IrBiSe (P2_13, No. 198), +0.8% uniaxial strain along [111]
functional: MS1
conduction-band effective mass: 0.34 m_0

orthorhombic perovskite KNbO3, +1.5% shear strain between [001] and [100]
functional: revPBE0
remark: doubtful: the cells may differ in a second way, such as a distortion that only some of them made, so their differences needn't come from the stated change
calculated direct band gap: 5.381 eV

La2Mn2CGe2 (C2/m, No. 12)
functional: PBEsol+DMFT
largest lasting magnetic moment of any d shell in the paramagnetic regime: 0.710 Bohr magnetons
highest instantaneous on-site magnetic moment of the d electrons: 2.106 Bohr magnetons
mass enhancement factor: 1.576

TiTa3C2 (C2/m, No. 12)
functional: DFT-PBEsol
average DOS within approximately ±0.4 eV of the Fermi level: 0.568 states/eV per atom